Cl4 H1 Tl1 (C2/c, #15) by r2SCAN+rVV10 => m*_DOS,h 6.1 m_0, effective density of states in the valence band at 300 K 3.7e+20 cm^-3, ΔE(VB1–VB2) 0.00 eV
o-SiP by r2SCAN+rVV10 => m*_DOS,h 1.6 m_0, effective density of states in the valence band at 300 K 5e+19 cm^-3, ΔE(VB1–VB2) 0.24 eV
HfSeS (C2/m) by r2SCAN+rVV10 => m*_DOS,h 0.56 m_0, effective density of states in the valence band at 300 K 1e+19 cm^-3, ΔE(VB1–VB2) 0.11 eV
C8H5N4NaO4 (P-1, #2) by r2SCAN+rVV10 => m*_DOS,h 13 m_0, effective density of states in the valence band at 300 K 1.2e+21 cm^-3, ΔE(VB1–VB2) 0.00 eV
I2 O2 Pb2 Zn1 (C2/m, #12) by r2SCAN+rVV10 => m*_DOS,h 1.4 m_0, effective density of states in the valence band at 300 K 4e+19 cm^-3, ΔE(VB1–VB2) 0.14 eV
Br3 N1 Pr1 Y1 (C2/m, #12) by r2SCAN+rVV10 => m*_DOS,h 6.6 m_0, effective density of states in the valence band at 300 K 4.2e+20 cm^-3, ΔE(VB1–VB2) 0.37 eV
Br2 Ca1 H1 (C2/m, #12) by r2SCAN+rVV10 => m*_DOS,h 4.5 m_0, effective density of states in the valence band at 300 K 2.4e+20 cm^-3, ΔE(VB1–VB2) 0.10 eV
Hg2I3Cl (Pmm2) by r2SCAN+rVV10 => m*_DOS,h 1.4 m_0, effective density of states in the valence band at 300 K 4.1e+19 cm^-3, ΔE(VB1–VB2) 0.05 eV
F1 Hg1 N1 (P2_1/c, #14) by r2SCAN+rVV10 => m*_DOS,h 4.1 m_0, effective density of states in the valence band at 300 K 2.1e+20 cm^-3, ΔE(VB1–VB2) 0.00 eV
O1 Se1 Ta1 (P2_1/c, #14) by r2SCAN+rVV10 => m*_DOS,h 1.8 m_0, effective density of states in the valence band at 300 K 6.1e+19 cm^-3, ΔE(VB1–VB2) 0.01 eV
Al1 Bi1 Ga2 Se6 (C2/c, #15) by r2SCAN+rVV10 => m*_DOS,h 2.7 m_0, effective density of states in the valence band at 300 K 1.1e+20 cm^-3, ΔE(VB1–VB2) 0.05 eV
Hg2ReBr8 (C2/m) by r2SCAN+rVV10 => m*_DOS,h 5.3 m_0, effective density of states in the valence band at 300 K 3e+20 cm^-3, valence-band separation Ev1 − Ev2 within the VBM spin channel 0.23 eV